First-principles data

Within harmonic transition-state theory on rev-vdW-DF2, the reaction CH<sub>3</sub>C(CH)CHC(C)CH<sub>2</sub>* + O* → CH<sub>3</sub>C(C)CHC(C)CH<sub>2</sub>* + OH* on the Ru(10-15) surface (remark: this method missed its lab check on barriers; a much lower path may exist) is found to have a log10 of the forward rate constant in s⁻¹ (200 °C, per site at unit coverages) of -5.6, a log10 of the forward rate constant in s⁻¹ (300 °C, per site at unit coverages) of -2.3, a log10 of the forward rate constant in s⁻¹ (400 °C, per site at unit coverages) of 0.0 and a log10 of the backward rate constant in s⁻¹ (300 °C, per site at unit coverages) of -7.9.
the reaction H<sub>2</sub>O* + F* → HF* + OH* on the Rh(211) surface was studied in harmonic transition-state theory on r2SCAN+rVV10//rev-vdW-DF2 (remark: the same calculation in rev-vdW-DF2 missed its lab check on barriers; the saddle is mainly another motion than the bond's breaking; the slab's lower magnetic state isn't used), where its log10 of the forward rate constant in s⁻¹ (200 °C, per site at unit coverages) equals 9.0, its log10 of the forward rate constant in s⁻¹ (300 °C, per site at unit coverages) equals 9.3, its log10 of the forward rate constant in s⁻¹ (400 °C, per site at unit coverages) equals 9.6 and its log10 of the backward rate constant in s⁻¹ (300 °C, per site at unit coverages) equals 11.1.
conversion of surface-bound cyclo[CCHCH(O)CHCH] to cyclo[CCCH(O)CHCH] by O adatoms, with OH* as co-product, on Mo(321) was studied in harmonic transition-state theory on r2SCAN+rVV10//rev-vdW-DF2 (remark: the same calculation in rev-vdW-DF2 missed its lab check on barriers), where its log10 of the forward rate constant in s⁻¹ (200 °C, per site at unit coverages) equals -2.9, its log10 of the forward rate constant in s⁻¹ (300 °C, per site at unit coverages) equals 0.0, its log10 of the forward rate constant in s⁻¹ (400 °C, per site at unit coverages) equals 2.0 and its log10 of the backward rate constant in s⁻¹ (300 °C, per site at unit coverages) equals -1.2.